DFT results

At the HSE06 level, vanadium on the Si site in α-quartz SiO2 (P3221) (charge 0, spin 1/2, about C2 symmetry, nucleus: O with 1 Si at 1.62 Å and 1 V at 1.76 Å, 1.76 Å from the atom with the most spin, mean of 2 alike) shows a ¹⁷O principal hyperfine coupling constant (smallest in magnitude) of 5.36 MHz, a ¹⁷O principal hyperfine coupling constant (middle by magnitude) of -8.72 MHz, an oxygen-17 hyperfine interaction tensor eigenvalue farthest from zero of 11.0 MHz and a core spin-polarisation contribution to A_iso(¹⁷O) of 0.26 MHz. At the r²SCAN level, substitutional F at the O site in low-density amorphous InGaZnO4 (ρ = 5.24 g/cm³) (on a host O site, original nearest neighbours Zn (1.99 Å), Zn (2.00 Å), In (2.05 Å) and In (2.16 Å)) (remark: a learned potential made the glass; not checked against measurements; one site in one model) shows a reaction energy for filling the oxygen vacancy with ½F2 (charge state 0 → +1, Fermi level at the CBM, negative if favorable) of -4.14 eV and a reaction energy for filling the oxygen vacancy with ½F2 (charge state +2 → +1, Fermi level at the CBM, negative if favorable) of -3.98 eV.